Q: What does r2SCAN+rVV10 give for (cyclopentadienyl)tris(dimethylamido)hafnium adsorbed on a full inhibitor layer of 1,3-dimethylimidazol-2-ylidene (bound by IMe → C5H7N2* + ½ H2; 3.8 per nm²), less one molecule per cell, on bare ruthenium(0001) (1.57 nm² periodic slab model)?
A: The min. d(H···H) between adsorbate and inhibitor is 2.09 Å, the precursor Hf height above the top non-hydrogen atom of the undisturbed layer is 2.1 Å and the net Bader charge of the adsorbed molecule is -0.04 e.

Task: estimate the r2SCAN+rVV10 result for dicarbonyl(methylcyclopentadienyl)(nitrosyl)molybdenum adsorbed on a full inhibitor layer of acetic acid (bound by AcOH → C2H3O2* + ½ H2; 5.6 per nm²) on pristine TiN(100) (1.78 nm² periodic slab model).
Answer: min. d(H···H) between adsorbate and inhibitor 2.34 Å, precursor Mo height above the top non-hydrogen atom of the undisturbed layer 3.4 Å and net Bader charge of the adsorbed molecule -0.03 e